AgZn2GaS2Se2 (Cm) was studied in BEEF-vdW, where its formation energy equals -0.60 eV/atom.